{"formula": "AgPtPS2", "sg": "No. 36", "xc": "DFT (r2SCAN)", "elastic constant (C11) [GPa]": 164, "elastic constant (C12) [GPa]": 91.6, "elastic constant (C13) [GPa]": 55.7, "elastic constant (C22) [GPa]": 165, "elastic constant (C23) [GPa]": 71.4, "elastic constant (C33) [GPa]": 227}
{"formula": "lanthanum indate", "sg": "No. 185", "xc": "DFT (r2SCAN)", "elastic constant (C11) [GPa]": 198, "elastic constant (C12) [GPa]": 99.8, "elastic constant (C13) [GPa]": 114, "elastic constant (C33) [GPa]": 213, "elastic constant (C44) [GPa]": 62.9}
{"formula": "ordered Mg0.4Zn0.6Se0.2S0.8", "sg": "No. 119", "xc": "DFT (r2SCAN)", "elastic constant (C11) [GPa]": 114, "elastic constant (C12) [GPa]": 31.3, "elastic constant (C13) [GPa]": 56.3, "elastic constant (C33) [GPa]": 92.3, "elastic constant (C44) [GPa]": 34.3, "elastic constant (C66) [GPa]": 15.9}
{"formula": "InB4O7", "sg": "Pmn21", "xc": "r2SCAN and HSE06", "elastic constant (C44) [GPa]": 89.0, "elastic constant (C55) [GPa]": 119, "elastic constant (C66) [GPa]": 111}
{"formula": "ordered Hg0.25Zn0.75Se", "sg": "No. 31", "xc": "r2SCAN+rVV10 and r2SCAN", "elastic constant (C44) [GPa]": 20.0, "elastic constant (C55) [GPa]": 20.1, "elastic constant (C66) [GPa]": 22.6}
{"formula": "KLaP4O12", "sg": "P21", "xc": "DFT (r2SCAN)", "elastic constant (C46) [GPa]": -2.5}
{"formula": "LiFe2F6", "sg": "P42nm", "xc": "r2SCAN+U and HSE06", "elastic constant (C11) [GPa]": 111, "elastic constant (C12) [GPa]": 74.8, "elastic constant (C13) [GPa]": 53.9, "elastic constant (C33) [GPa]": 131, "elastic constant (C44) [GPa]": 31.8, "elastic constant (C66) [GPa]": 70.7}
{"formula": "Ni3Ti3Te2O16", "sg": "Cm", "xc": "r2SCAN+U and HSE06", "elastic constant (C11) [GPa]": 182, "elastic constant (C12) [GPa]": 73.0, "elastic constant (C13) [GPa]": 80.6, "elastic constant (C22) [GPa]": 243, "elastic constant (C23) [GPa]": 81.4, "elastic constant (C33) [GPa]": 219}
{"formula": "CdBeS2", "sg": "No. 26", "xc": "DFT (r2SCAN)", "elastic constant (C44) [GPa]": 31.3, "elastic constant (C55) [GPa]": 26.8, "elastic constant (C66) [GPa]": 24.4}
{"formula": "Sr9As4S15", "sg": "R3m", "xc": "r2SCAN+rVV10 and r2SCAN", "elastic constant (C11) [GPa]": 74.5, "elastic constant (C12) [GPa]": 27.1, "elastic constant (C13) [GPa]": 26.9, "elastic constant (C33) [GPa]": 69.3, "elastic constant (C44) [GPa]": 23.9, "elastic constant (C14) [GPa]": -5.7}
{"formula": "ordered Ba0.5Sr0.5TiN2", "sg": "No. 99", "xc": "DFT (r2SCAN)", "elastic constant (C11) [GPa]": 196, "elastic constant (C12) [GPa]": 149, "elastic constant (C13) [GPa]": 70.2, "elastic constant (C33) [GPa]": 145, "elastic constant (C44) [GPa]": 44.9, "elastic constant (C66) [GPa]": 131}
{"formula": "CaBi2SnO6", "sg": "No. 146", "xc": "DFT (r2SCAN)", "elastic constant (C15) [GPa]": -15.8}
{"formula": "ZnAl4S7", "sg": "Pmn21", "xc": "r2SCAN+rVV10 and r2SCAN", "elastic constant (C44) [GPa]": 15.1, "elastic constant (C55) [GPa]": 22.0, "elastic constant (C66) [GPa]": 10.9}
{"formula": "ordered Mg0.75Hg0.25S", "sg": "No. 31", "xc": "DFT (r2SCAN)", "elastic constant (C44) [GPa]": 16.9, "elastic constant (C55) [GPa]": 16.9, "elastic constant (C66) [GPa]": 18.4}
{"formula": "ordered Cd0.5Zn0.5Se", "sg": "No. 160", "xc": "r2SCAN+rVV10 and r2SCAN", "elastic constant (C11) [GPa]": 88.5, "elastic constant (C12) [GPa]": 43.3, "elastic constant (C13) [GPa]": 41.2, "elastic constant (C33) [GPa]": 106, "elastic constant (C44) [GPa]": 17.0, "elastic constant (C14) [GPa]": -7.6}
{"formula": "CdSiN2", "sg": "No. 122", "xc": "DFT (r2SCAN)", "elastic constant (C11) [GPa]": 310, "elastic constant (C12) [GPa]": 127, "elastic constant (C13) [GPa]": 160, "elastic constant (C33) [GPa]": 233, "elastic constant (C44) [GPa]": 140, "elastic constant (C66) [GPa]": 110}